Simulation summary

r²SCAN+rVV10 gives the reaction O-H* + AlMe3 → O-AlMe2* + CH4 (first ligand exchange) on α-cristobalite SiO2(101) terminated by 4.9 non-geminal single silanol groups per nm² (1.63 nm² slab cell) a length of the new Al-O bond in the product of 1.75 Å. r²SCAN+rVV10 gives the reaction AlMe3 → AlMe2* + Me* (dissociative adsorption) on amorphous InGaZnO4 with no terminating surface groups (periodic cell with a 1.16 nm² cross section) (remark: one patch of a glass that a learned potential made) a length of the new Al-O bond in the product of 1.88 Å and a length of the new C-Zn bond in the product of 1.97 Å.